| compound | space group | case | theory | remark | result |
|---|---|---|---|---|---|
| amorphous indium-zinc oxide (5:1 In:Zn) | - | O atom (bonded to 3 In at 2.12 to 2.18 Å), pristine, quenched model 1 | HSE06 on r2SCAN geometries | such values missed their lab check; a learned potential made the glass | ¹⁷O quadrupolar coupling constant C_Q 6.17 MHz |
| the aqueous equilibrium [Cr(H2O)6]³⁺ + C2H7NO ⇌ [Cr(C2H7NO)(H2O)5]³⁺ + H2O | - | ligand, in any protonation state: ethanolamine | ωB97M-V/SMD//B3LYP-D4 with 12 explicit outer waters | this method missed its lab check; the method's mean absolute error on like measurements is 1.8 log units | log K for binding at 25 °C 3.2; Δ_rG° at 25 °C -18.0 kJ/mol |
| a C dangling bond (backed by three Si) near the interface of SiO2 on the polar faces of 4H-SiC (model 4) | - | 0.8 Å into the 4H-SiC from interface 2, the C face, (000-1), of 4H-SiC against SiO2, total charge 0, reaction: C• + H2 → C-H + H | RPBE | one path at one site in one model; the same calculation in HSE06 missed its lab check | relative energy of the initial state (zero: separated neutral dangling bond and H2 gas molecule) 1.03 eV; saddle-point energy relative to the neutral dangling bond and H2 at infinite separation 1.12 eV; reaction energy at infinite separation of reactants and products 0.45 eV |
| surface reaction HCOOH_ads → CHOH_ads + O_ads on Ru(0001) with 9.8 × 10¹⁴ cm⁻² of preadsorbed CO | - | 1.02 nm² surface supercell | RPBE//rev-vdW-DF2 | any barrier to entering the layer is left out | transition-state level on the energy profile, with the gas-phase reactant as zero 1.79 eV |
| free-standing fluorite (Fm-3m) CeO2(111) slab with 6 cation layers | - | pristine surface | r2SCAN+rVV10 | not checked against measurements | surface energy per unit area (mean of both faces) 1.06 J m⁻²; energy relative to the bulk cubic (fluorite, Fm-3m) phase 280.1 meV per cation; absolute vacuum-level difference between the two surfaces 0.00 eV |
| Ni5Al3 | Cmmm | substitutional O (O_Al) in the off-centre configuration, the 4j Al site, with the a axis shorter than b | r2SCAN + defect scattering theory | not checked against measurements | Tr(Δρ_0)/(3c) (c → 0) 29.5 μΩ cm per at.%; residual resistivity increase per at.% of defects along [100], dilute limit 24.7 μΩ cm per at.%; residual resistivity increase per at.% of defects along [010], dilute limit 45.9 μΩ cm per at.%; c-axis residual resistivity per atomic percent in the dilute limit 17.9 μΩ cm per at.% |
| the gas-phase dissociative electron attachment e⁻ + V(NH2) → V + NH2⁻ | - | - | B2GP-PLYP-D3(BJ)//ωB97X-D3(BJ) | not checked against measurements; a ground state's spin is unsure | minimum energy thermochemically required for the reaction at 0 K 2.59 eV |
| Si-O bond breaking (silylated oxide or low-k film cluster: SiF3-OSi(CH3)3, etching species: OH⁻, solvent: water) | - | associative pathway, 3 additional explicit waters, etchant concentration 1 mol/L | r2SCAN-D4/SMD//B3LYP-D4 | this method missed its lab check | ΔG_RC relative to isolated reactants (T = 25 °C) 31.1 kJ/mol; free energy of intermediate 1 (adduct) at 25 °C with respect to the separated reactants -58.9 kJ/mol; relative free energy of TS2 at 25 °C (Si-O bond formation, separated reactants taken as zero) -23.2 kJ/mol; G(INT2, adduct) − G(separated reactants) at 25 °C -25.7 kJ/mol; ΔG(separated reactants → TS3) at 25 °C with 2 H transfers in TS3 2.8 kJ/mol; Gibbs energy of the third reaction intermediate (adduct) minus the summed Gibbs energies of the individual reactants at 25 °C -12.1 kJ/mol |
| AlN (wurtzite), Sc content 25% of cation sites | - | (0001) film, in-plane biaxial strain 0%, a single quasi-random Al36Sc12N48 configuration | r²SCAN | the same calculation in r2SCAN+rVV10 missed its lab check | k_t^2 15.1 % |
| β-phase Si3N4 (0001) surface functionalized with NH2 at 6.0 groups/nm² and NH at 6.0 groups/nm² | - | etch step (*N)ZrF3 + H2O(g) → *NH + ZrF3(OH)(g) (H2O breaking the last Zr-N back bond; once the site has reacted with 2 HF; Zr in place of the reacting Si atom; the site also has a dative bond to *NH2), 1.50 nm² supercell | transition-state theory on HSE06-D3(BJ)//r2SCAN+rVV10 | r2SCAN+rVV10 missed its lab check on barriers; the products lie above the transition state | log10 of the forward rate per vacant site (s⁻¹) from the gas at a reactant partial pressure of 1 Torr and 25 °C -1.2; log10 of the forward rate per vacant site (s⁻¹) from the gas at a reactant partial pressure of 1 Torr and 250 °C -0.2; log10 of the forward rate per vacant site (s⁻¹) from the gas at a reactant partial pressure of 1 Torr and 600 °C 0.4; log10 of the rate constant in s⁻¹ for passage from the adsorbed state through the TS at 25 °C 4.0; log10 of the rate constant in s⁻¹ for passage from the adsorbed state through the TS at 250 °C 7.6; log10 of the rate constant in s⁻¹ for passage from the adsorbed state through the TS at 600 °C 9.5 |
| V_O–S complex near the a-HfO2/a-In2O3 interface | - | 2.0 Å from interface 1 on the amorphous HfO2 side | HSE | one site in one model; a lower structure may be missing; not checked against measurements | binding energy of S relative to a free S atom (positive if bound), Fermi level at the VBM of amorphous In2O3 6.50 eV; E_b(S) at E_F = midgap of a-In2O3 (vs. free S atom, E_b > 0 means bound) 4.46 eV |
| Sc3Rh5B2 | P4/mbm | r2SCAN-relaxed structure | r2SCAN with spin–orbit coupling + Boltzmann transport with a constant mean free path | the same calculation in r2SCAN missed its lab check; so anisotropic that a polycrystal's value can lie far from the mean | Hall carrier concentration n_H at 295 K (from the magnitude of the mean R_H) 0.626 ×10²² cm⁻³; Hall mobility per nanometre of carrier mean free path (T = 295 K) 5.51 cm² V⁻¹ s⁻¹ |
| amorphous indium-zinc oxide (1:1 In:Zn) | - | Zn atom (bonded to 4 O; 3.44 Å from the defect) at interstitial H (charge +1; as a hydroxyl; nearest metals In at 2.3 Å, Zn at 2.5 Å, In at 2.6 Å, In at 2.6 Å and In at 2.9 Å) | r²SCAN | not checked against measurements; a learned potential made the glass; without the cell's charged background, about 0.2 eV higher per unit of positive charge; with the core hole its sign may differ | Zn 1s BE shift (initial state only) vs. mean Zn BE of the defect-free film 0.15 eV; defect-induced initial-state shift in the Zn 1s binding energy of the same atom -0.01 eV |
| AlH(N(CH3)2) adsorbed on Al-terminated θ-CuAl2(001) | - | - | RPBE//rev-vdW-DF2 | the same calculation in rev-vdW-DF2 missed its lab check | formation energy w.r.t. Al(s) + CH4(g) + NH3(g) + H2(g) 1.54 eV |
| Al0.75Sc0.25N (wurtzite), In content 16.7% of cation sites | - | cell and ions relaxed to zero stress, single Al28Sc12In8N48 SQS cell | GGA-PBEsol | the same calculation in r2SCAN+rVV10 missed its lab check | k_t^2 13.0 % |
| amorphous InGaZnO4 quenched at 270 K/ps | - | O atom (bonded to 2 Ga and 1 Zn; 3.18 Å from the defect) at interstitial H (charge -1; as H on metal; nearest metals Ga at 1.6 Å, Zn at 2.3 Å, Zn at 2.5 Å, In at 3.1 Å and Ga at 3.1 Å) | HSE06 on r2SCAN geometries | such values missed their lab check; a learned potential made the glass; usually not the lowest form at this charge | ¹⁷O quadrupolar coupling constant C_Q 5.52 MHz |
| Mo | Im-3m | B interstitial (B_i), ground-state site, B–Mo coordination number 6, boron uptake from B2H6 with H2 evolution | r2SCAN+rVV10 on rescaled r2SCAN geometries | the same calculation in r2SCAN missed its lab check on heats of solution | solution energy without ZPE correction 1.79 eV; energy of solution corrected for zero-point vibrations using r2SCAN frequencies 1.48 eV |
| O vacancy near the interface of monoclinic HfO2(001) on amorphous SiO2 | - | 0.5 Å into the monoclinic HfO2 from interface 2, at a site bonded to 2 Hf + 1 Si, Fermi level at the VBM of monoclinic HfO2, against O2 molecules | HSE | one site in one model; not checked against measurements | defect formation energy in charge state 0 6.02 eV; defect formation energy in charge state -1 11.21 eV; defect formation energy in charge state -2 16.95 eV |
| gas-phase dissociation Mo(O)Me → MoO + CH3 | - | - | CCSD(T)//ωB97X-D3(BJ) | not checked against measurements; some of this molecule's thresholds have a large triples correction | BDE at 0 K 2.86 eV |
| bare bixbyite In2O3(111) | - | C atom (in C3H9Si; bonded to 3 H and Si; C-Si 1.88 Å) of the adsorbed product of the step SiMe3(NMe2) → SiMe3* + NMe2*, coverage 0.56 per nm² | PBEsol ΔSCF on r2SCAN+rVV10 geometries | not checked against measurements; the product may have lower forms | C 1s CLS (reference: C bonded to 3 H and 1 Si in gaseous TMSDMA) -0.23 eV |
| fluorinated β-Ga2O3(010), with 2.9 terminal F and 8.7 bridging F per nm² | - | surface Ga atom (bonded to 2 F and 3 O; 1.6 Å below the surface's top heavy atom; one of 4 alike) | HSE06 ΔSCF on r2SCAN+rVV10 geometries | its lab check passed, but had no case like this; the surface is metastable, as it has a lower form; its calibration, in a metal, may not carry over | Ga 2p3/2 XPS binding energy on the vacuum scale with single-line experimental calibration 1124.85 eV |
| Si(111):H (one H per top-layer Si) | - | reaction Si-H* + InMe3 → Si-InMe2* + CH4 (ligand exchange on a hydrogen-ended surface), 1.15 nm² surface cell | HSE06-D3(BJ)//r2SCAN+rVV10 with a CCSD(T) cluster correction | not checked against measurements | adsorption energy E_ads of the reactant (negative = exothermic) -0.51 eV; reaction energy after byproduct desorption, relative to the separated reactants -1.28 eV; E(adsorbed products before desorption) − E(separated reactants) -1.46 eV; gaseous product desorption energy 0.17 eV |
| AlAs | F-43m | (110) cleavage | r²SCAN | this method missed its lab check; leaves out plastic flow and lattice trapping | minimum Griffith mode-I fracture toughness over crack-front directions 0.439 MPa m^0.5; Griffith fracture toughness K_Ic (max. over crack front orientations) 0.473 MPa m^0.5 |
| Σ59 (7-13)[11-2] symmetric tilt grain boundary in rock-salt TiC | - | - | r²SCAN | - | shortest C-C contact 1.38 angstrom; minimum C–Ti separation 1.98 angstrom; shortest Ti-Ti contact 2.51 angstrom |